[r2SCAN-D4//ωB97X-D3(BJ)] gas-phase dissociative electron attachment e⁻ + Ru(allyl)Cl(CO)2 → Ru(allyl)(CO)2⁻ + Cl (remark: not checked against measurements): 0 K thermochemical limit for the reaction = 1.38 eV
[DFT-r2SCAN] Sc2MgGa2 in P4/mbm, r2SCAN structure: Fermi velocity averaged over the Fermi surface = 4.00 ×10⁵ m/s
[DFT-r2SCAN] cubic C in No. 227, interstitial He atom at a coherent twin interface on the (111) plane, charge 0 (remark: not checked against measurements): minimum segregation energy over the fault sites (E_seg < 0 when bound) = -1.464 eV
[r2SCAN+rVV10] pyridine adsorbed on bare anatase TiO2(101), coverage 0.86 per nm², intact: min. d(N–Ti), adsorbate N to surface Ti = 2.27 Å
[r2SCAN-D4//ωB97X-D3(BJ)] the gas-phase dissociation ZrCl2(NH2) → ZrCl(NH2) + Cl (remark: not checked against measurements; a ground state's spin is unsure): bond dissociation energy D_0 = 5.44 eV
[DFT-r2SCAN] F on O's site in amorphous Ga-Zn oxide (Ga:Zn = 1:2), at an O site originally bonded to Ga at 1.89 Å, Zn at 1.96 Å, Zn at 2.01 Å, Zn at 2.02 Å, Fermi level at the conduction band minimum, against ½F2 and ½O2 (remark: a learned potential made the glass; not checked against measurements; one site in one model): formation energy in charge state +1 = -1.00 eV
[PBEsol on HSE06 geometries] SiO2 on Si(001) (model 2), O vacancy with added H (charge 0; spin moment 1 μB; 1.1 Å into the Si from the interface; nearest its centre are Si at 1.6 Å, H at 1.6 Å and Si at 1.7 Å) in a stack (remark: atoms' shifts narrowly missed their lab check; one small model of the interface; the passivant doesn't stay bonded at the defect): initial-state Si 2p XPS shift produced by the defect at a single atomic site 1.6 Å from its center = -0.63 eV, initial-state Si 2p XPS shift produced by the defect at a single atomic site 1.7 Å from its center = -0.44 eV, initial-state O 1s XPS shift produced by the defect at a single atomic site 2.4 Å from its center = 0.12 eV, initial-state Si 2p XPS shift produced by the defect at a single atomic site 2.5 Å from its center = -0.48 eV, initial-state Si 2p XPS shift produced by the defect at a single atomic site 2.8 Å from its center = 0.07 eV, initial-state Si 2p XPS shift produced by the defect at a single atomic site 3.0 Å from its center = -0.21 eV
[PBE0-D3(BJ)//ωB97X-D3(BJ)] gas-phase dissociative electron attachment e⁻ + GaMe2F → GaMe2 + F⁻ (remark: not checked against measurements): 0 K thermochemical limit for the reaction = 2.44 eV
[DFT-HSE06] Si, oxygen-hydrogen pair (O(i)–H(i)), charge 0, spin 1/2, about Cs symmetry, nucleus: Si with 1 H at 1.56 Å, 1 O at 1.62 Å and 2 Si at 2.30 Å, 3.02 Å from the atom with the most spin (remark: this charge is never the stable one; probably depends on the cell's size; the isotropic part lacks core polarization): smallest-magnitude principal value of the ²⁹Si hyperfine tensor = -77.3 MHz, ²⁹Si principal hyperfine coupling constant (intermediate in magnitude) = -77.5 MHz, ²⁹Si principal hyperfine coupling constant of largest magnitude = -115 MHz
[LAK on r2SCAN geometries] amorphous InGaZnO4 of low density (5.24 g/cm³), Zn atom (bonded to 4 O; to 3 O without the defect; 2.45 Å from the defect) at interstitial H (charge -1; as a hydroxyl; nearest metals Zn at 2.5 Å, In at 2.5 Å, In at 2.6 Å, Zn at 2.6 Å and In at 3.6 Å) (remark: such values missed their lab check; a learned potential made the glass; metals trap two of the electrons, and in HSE06 such forms are almost never as stable as charge +1; includes a lasting rearrangement of the glass): ⁶⁷Zn NMR quadrupolar coupling parameter C_Q = -12.6 MHz
[DFT-r2SCAN] cubic Ta in No. 229, Ir replacing Ta at the peak of the γ-surface path for a 1/2[1-11] displacement on (110) (remark: not checked against measurements): segregation energy at the site closest to the fault plane (negative = bound) = 0.250 eV, E_seg at the most stable site near the fault, negative for binding = 0.022 eV, change in fault energy per 1% of sites, estimated for a dilute random solid solution = 18.4 mJ/m²
[DFT-r2SCAN] F_O defect in a-In-Ga-Zn-O with a cation ratio of In:Ga:Zn = 10:1:1, at an O site originally bonded to In at 2.08 Å, Zn at 2.09 Å, In at 2.11 Å, In at 2.52 Å (remark: a learned potential made the glass; not checked against measurements; one site in one model; may include the glass's own relaxation; the ion has left its site, so it's more like an interstitial near a neutral vacancy; in a larger cell the conduction band may take its electrons): (+/-) thermodynamic transition level below the conduction band edge = -1.10 eV